Computed values

Compound & Symmetry & System & Functional & Remark & E_m (Cu_i, lowest-barrier path) [eV] \\
\hline
monoclinic chromic phosphate & C2/m & ion: Cu, by: interstitial, directions: 1 & r2SCAN (on a learned potential's structures, which DFT didn't relax again where its forces were small, with any size correction from that potential's own relaxations) & - & 1.25 \\
monoclinic SnSi₂O₆ & C2/c & - & r2SCAN (on a learned potential's structures, which DFT didn't relax again where its forces were small, with any size correction from that potential's own relaxations) & - & 0.77 \\
orthorhombic silicon carbide & Pmc2₁ & ion: Cu, by: interstitial, directions: 1 & r2SCAN (on a learned potential's structures, which DFT didn't relax again where its forces were small, with any size correction from that potential's own relaxations) & - & 2.74 \\
orthorhombic Sr₂MgHfO₅ & Ima2 & ion: Cu, by: interstitial, directions: 1 & r2SCAN (on a learned potential's structures, which DFT didn't relax again where its forces were small, with any size correction from that potential's own relaxations) & here with no correction for the supercell's size & 0.81 \\
orthorhombic Ca₂GaAlO₅ & Ima2 & ion: Cu, by: interstitial, directions: 1 & r2SCAN (on a learned potential's structures, which DFT didn't relax again where its forces were small, with any size correction from that potential's own relaxations) & - & 0.37 \\
BaTiO3 & C2221 & ion: Cu, by: interstitial, directions: 1 & r2SCAN (on a learned potential's structures, which DFT didn't relax again where its forces were small, with any size correction from that potential's own relaxations) & - & 2.62 \\
orthorhombic HfTi₂O₆ & Pnma & ion: Cu, by: interstitial, directions: 1 & r2SCAN (on a learned potential's structures, which DFT didn't relax again where its forces were small, with any size correction from that potential's own relaxations) & - & 2.63 \\
Sr7Mg5Si8O28 & P1 & ion: Cu, by: interstitial, directions: 1 & MS2 (on a learned potential's structures, which DFT didn't relax again where its forces were small, with any size correction from that potential's own relaxations) & - & 2.16 \\
MgTi4C2N3 & Immm & ion: Cu, by: interstitial, directions: 1 & r2SCAN (on a learned potential's structures, which DFT didn't relax again where its forces were small, with any size correction from that potential's own relaxations) & - & 1.13 \\
monoclinic ordered Ga₀.₅Al₁.₅O₃ & Pc & - & r2SCAN (on a learned potential's structures, which DFT didn't relax again where its forces were small, with any size correction from that potential's own relaxations) & here with no correction for the supercell's size & 1.38 \\
monoclinic Mg₃In₂Si₃O₁₂ & P2₁/c & - & r2SCAN (on a learned potential's structures, which DFT didn't relax again where its forces were small, with any size correction from that potential's own relaxations) & - & 2.44 \\
hexagonal SrBe₃O₄ & P6̄2c & - & r2SCAN (on a learned potential's structures, which DFT didn't relax again where its forces were small, with any size correction from that potential's own relaxations) & here with no correction for the supercell's size & 1.61 \\
monoclinic ordered Ga₁.₅Al₀.₅O₃ & Cm & - & r2SCAN (on a learned potential's structures, which DFT didn't relax again where its forces were small, with any size correction from that potential's own relaxations) & - & 0.2 \\
monoclinic Mg₃Ge₃V₂O₁₂ & C2/c & ion: Cu, by: interstitial, directions: 1 & r2SCAN+U (on a learned potential's structures, which DFT didn't relax again where its forces were small, with any size correction from that potential's own relaxations) & here with no correction for the supercell's size & 0.7 \\
monoclinic SrCa₃CdO₅ & Cm & - & r2SCAN (on a learned potential's structures, which DFT didn't relax again where its forces were small, with any size correction from that potential's own relaxations) & here with no correction for the supercell's size & 0.63 \\
X1-lutetium orthosilicate & - & ion: Cu, by: interstitial, directions: 1 & r2SCAN (on a learned potential's structures, which DFT didn't relax again where its forces were small, with any size correction from that potential's own relaxations) & - & 0.85 \\